Calculated properties

compound, space group, case, theory, remark, result
baddeleyite-type HfO₂, -, "S_O center, oxygen site having 3 hafnium neighbours, mean distance 2.08 Å, excess of spin-up over spin-down worth 1 μB at charge +1 and 0 μB at charge 0", DD-r²SCAN, it has rearranged away from the named sites; one charge is never the lowest (negative U); the host also self-traps holes; such values missed their lab check, vertical emission energy if radiative (hole capture at charge 0) 0.87 eV; vertical photoionization energy (hole release from charge +1) 3.45 eV
low quartz (SiO₂), -, "F_O center, net magnetization 1 μB (q = 0), 0 μB (q = -1), metastable geometry for q = -1", HSE, one charge is never the lowest (negative U); such energies were too low in their lab check, vertical emission energy if radiative (electron capture at charge 0) 0.21 eV; vertical photoionization energy (electron release from charge -1) 3.45 eV; vertical emission energy if radiative (hole capture at charge -1) 4.37 eV; vertical photoionization energy (hole release from charge 0) 7.61 eV
wurtzite GaN, P63mc, "Sc on Ga's site next to a vacancy of Ga, net spin 1 μB at charge -2 and 0 μB at charge -3", HSE, such energies were too low in their lab check, vertical emission energy if radiative (electron capture at charge -2) 0.40 eV; vertical photoionization energy (electron release from charge -3) 1.61 eV; vertical emission energy if radiative (hole capture at charge -3) 1.60 eV; vertical photoionization energy (hole release from charge -2) 2.81 eV
diamond cubic Si, Fd-3m, "interstitial H, net spin 1 μB at charge 0 and 0 μB at charge -1, in a metastable form at charge 0", HSE, one charge is never the lowest (negative U); such energies were too low in their lab check, vertical emission energy if radiative (electron capture at charge 0) 0.50 eV; vertical photoionization energy (electron release from charge -1) 0.80 eV; vertical emission energy if radiative (hole capture at charge -1) 0.34 eV; vertical photoionization energy (hole release from charge 0) 0.64 eV
4H-SiC, -, "Coᵢ center, net magnetization 2 μB (q = +1), 1 μB (q = 0), metastable geometry for q = +1", HSE, one charge is never the lowest (negative U); such energies were too low in their lab check, vertical emission energy if radiative (electron capture at charge +1) 1.15 eV; vertical photoionization energy (electron release from charge 0) 2.07 eV; vertical emission energy if radiative (hole capture at charge 0) 1.07 eV; vertical photoionization energy (hole release from charge +1) 1.99 eV
beta-Si3N4, P63/m, "S on N's site, on the N site with 3 Si neighbours at a mean 1.73 Å, net spin 1 μB at charge 0 and 0 μB at charge -1", HISS, one charge is never the lowest (negative U); such values missed their lab check, vertical emission energy if radiative (electron capture at charge 0) 0.80 eV; vertical photoionization energy (electron release from charge -1) 3.63 eV; vertical emission energy if radiative (hole capture at charge -1) 3.00 eV; vertical photoionization energy (hole release from charge 0) 5.83 eV
ZnGaInO₄, "P2/m, No. 10", "V_O–V_In center, cation-ordered, In site with 6 O neighbours (mean 2.19 Å) and O site with 3 In + 1 Zn neighbours (mean 2.12 Å), moment 1 μB in charge state 0 and 0 μB in charge state -1", HISS, such values missed their lab check, vertical emission energy if radiative (electron capture at charge 0) 0.98 eV; vertical photoionization energy (electron release from charge -1) 3.61 eV; vertical emission energy if radiative (hole capture at charge -1) 0.43 eV; vertical photoionization energy (hole release from charge 0) 3.07 eV